First-principles data

Within r2SCAN meta-GGA, a (001)-oriented tetragonal AgSc$_{4}$Zn$_{3}$ surface (P4/mmm, tetragonal) is found to have a surface energy of 1.44 J/m².

Within r2SCAN+rVV10, the (10-1) surface of Na6GaAs3 (P21/c) is found to have a surface energy of 0.45 J/m².

Within r2SCAN meta-GGA, the (10-11) surface of Ti3C2P (P63/mmc) is found to have a surface energy of 2.13 J/m².

a (110)-oriented tetragonal As$_{4}$HfTa$_{4}$ surface (I4/m, tetragonal) was studied in r2SCAN meta-GGA, where its surface energy equals 1.07 J/m².

a (310)-oriented tetragonal CoHf$_{5}$Sb$_{2}$ surface (I4/mcm, tetragonal) was studied in r2SCAN meta-GGA, where its surface energy equals 1.45 J/m².

Within r2SCAN meta-GGA, the (310) surface of TaNb4W4 (I4/mmm) is found to have a surface energy of 3.15 J/m².

a (01$\bar{1}$)-oriented triclinic H$_{64}$HfSn$_{15}$ surface (P1, triclinic) was studied in r2SCAN+rVV10 (remark: perhaps lowered by a distortion), where its surface energy equals 0.09 J/m².

The (11-1) surface of YRuO4 (Pc) was studied in r2SCAN meta-GGA (remark: may be polar), where its surface energy equals 0.94 J/m².

a (11$\bar{2}$3)-oriented rhombohedral Ag$_{12}$GaMg$_{7}$ surface (R3m, rhombohedral) was studied in r2SCAN meta-GGA, where its surface energy equals 0.99 J/m².

Within DFT (PBEsol), a (0001)-oriented AlCZr$_{2}$ MAX phase surface (P6$_{3}$/mmc, hexagonal) is found to have a surface energy of 1.85 J/m².

a (110)-oriented tetragonal LaRbSe$_{4}$ surface (P4/nbm, tetragonal) was studied in r2SCAN+rVV10 (remark: may be polar), where its surface energy equals 0.82 J/m².

a (10$\bar{2}$)-oriented triclinic CsS$_{4}$Sb$_{2}$ surface (P$\bar{1}$, triclinic) was studied in r2SCAN+rVV10, where its surface energy equals 0.33 J/m².

a (10$\bar{1}$0)-oriented hexagonal AgO$_{2}$Rh surface (P6$_{3}$/mmc, hexagonal) was studied in r2SCAN+U+rVV10, where its surface energy equals 1.48 J/m².

Within r2SCAN meta-GGA, the (010) face of Ba3TlN (C2/m) is found to have a surface energy of 0.42 J/m².

The (102) surface of FeCo3Ga2 (P4/mmm) was studied in r2SCAN meta-GGA, where its surface energy equals 2.09 J/m².

Within r2SCAN meta-GGA, a (201)-oriented monoclinic C$_{3}$Cr$_{2}$Ti$_{2}$ surface (C2/m, monoclinic) is found to have a surface energy of 2.26 J/m².

Within r2SCAN meta-GGA, a (103)-oriented tetragonal CuHgSe$_{2}$ surface (I$\bar{4}$2d, tetragonal) is found to have a surface energy of 0.34 J/m².

Within r2SCAN meta-GGA, a (100)-oriented triclinic C$_{16}$NiO$_{48}$Ti$_{7}$ surface (P$\bar{1}$, triclinic) (without spin polarization) (remark: perhaps lowered by a distortion) is found to have a surface energy of 0.67 J/m².

Within r2SCAN meta-GGA, the (301) surface of Pr3Si2 (P4/mbm) is found to have a surface energy of 1.05 J/m².

Within r2SCAN meta-GGA, the (110) surface of Ti4NiC2 (I4/mmm) is found to have a surface energy of 1.77 J/m².

Within r2SCAN+rVV10, a (001)-oriented monoclinic CdCu$_{2}$Se$_{3}$SiTe surface (Cm, monoclinic) (remark: may be polar) is found to have a surface energy of 0.81 J/m².

Within r2SCAN meta-GGA, a (310)-oriented cubic Cu$_{3}$Ho$_{3}$Sb$_{4}$ surface (I$\bar{4}$3d, cubic) is found to have a surface energy of 1.10 J/m².

Within r2SCAN meta-GGA, a (113)-oriented tetragonal Pd$_{15}$UY$_{4}$ surface (P4/mmm, tetragonal) is found to have a surface energy of 1.63 J/m².

a (20$\bar{3}$)-oriented triclinic La$_{8}$O$_{24}$RhSc$_{7}$ surface (P$\bar{1}$, triclinic) was studied in r2SCAN meta-GGA, where its surface energy equals 1.28 J/m².